amorphous SiO2 structure of typical density obtained via bond-switching moves, reaction Si-O + NH3 → Si-NH2 + H-O of one molecule with one Si-O bond, for one representative 1.61 Å Si–O bond, attacked Si coordinated by 4 O, leaving O by 2 Si, Si–O–Si angle 146° by r2SCAN+rVV10 (remark: barely checked against measurements; the glass is a bond-switching model; probably about 0.2 eV too low, to judge by coupled cluster on molecules) => transition-state energy relative to the gas-phase molecule and pristine glass 1.83 eV
amorphous Si3N4 with surface densities of 4.3 NH2 and 4.3 NH per nm², reaction Ru(dmbd)(CO)3 → RuC9H10O3(NH2)* (in which the surface's Si-N bond parts, with what it took from the surface in brackets; Ru(dmbd)(CO)3 = tricarbonyl(2,3-dimethylbutadiene)ruthenium) at a full inhibitor layer of acetic acid (bound by AcOH + NH2* → C2H3O2* + NH3; 4.3 per nm²), surface cell area 1.16 nm² by HSE06-D3(BJ)//r2SCAN+rVV10 (remark: not checked against measurements; its edge-sharing tetrahedra may be unusually reactive; one patch of a glass that a learned potential made; the slab has a lower form) => E_TS − E(separated reactants) 0.96 eV, E_TS − E_IS, with the adsorbed state as initial state (IS) 1.66 eV, change in transition-state energy due to the inhibitor (inhibited − uninhibited, most favorable site on each) 0.05 eV, reaction energy from the separated reactants to the adsorbed products -0.59 eV